Pb1 V3 in Cmcm, #63
functional: DFT-LDA
DOS near E_F (about ±0.2 eV): 0.878 states/eV per atom

As1 S1 in Fm-3m, #225
functional: PET-OMat-S (machine-learned potential)
remark: doubtful: it includes the strain energy of another functional's geometry
relative energy E_rel (reference: C2/c structure): 347.4 meV per atom

ordered Ba0.5Sr0.5RuO3 in Imm2, #44
functional: r2SCAN meta-GGA
cell volume per atom: 13 Å^3/atom

Ta7Ni in I4/mmm, at 3 GPa
functional: optB88-vdW
DOS near E_F (about ±0.2 eV): 0.739 states/eV per atom